Simulation summary

According to HSE, an atomically thin sheet of ordered In$_{0.5}$Al$_{0.25}$Ga$_{0.25}$Se (remark: doubtful: it includes the strain energy of another functional's geometry) has a mixing energy relative to isostructural InGaSe$_{2}$ and InAlSe$_{2}$ sheets of -3.179 meV/atom.
According to r²SCAN, an atomically thin sheet of GaAl$_{2}$In$_{3}$Se$_{6}$ (remark: doubtful: the cell and its end members may not have kept one structure) has a mixing energy relative to isostructural InGaSe$_{2}$ and InAlSe$_{2}$ sheets of -3.457 meV/atom.
At the r²SCAN level, an atomically thin sheet of Ga$_{2}$AlIn$_{3}$Se$_{6}$ (remark: doubtful: it includes the strain energy of another functional's geometry) shows a mixing energy relative to isostructural InGaSe$_{2}$ and InAlSe$_{2}$ sheets of -2.787 meV/atom.